Calculated properties

Ir growth on Ir(211) by thermal ALD with sequential exposures to Ir(hexafluoroacetylacetonate)(CO)2 and H2O, doses: 10 Pa for 2 s then 100 Pa for 10 s, with 5 s purges, hfac: hexafluoroacetylacetonate | a mean-field microkinetic model on r2SCAN+rVV10//rev-vdW-DF2 (worse than guessing on published processes) (remark: this model missed its lab check; every site acts as a step edge in the model; the precursor already loosens a ligand as it lands; the model has no sink for the precursor's carbon, so any that stays limits growth; no growth of Ir, with solid C favoured; that may be false, as this functional puts deposition too far uphill) | net GPC (Ir, 100 °C): 0.00 atoms/nm²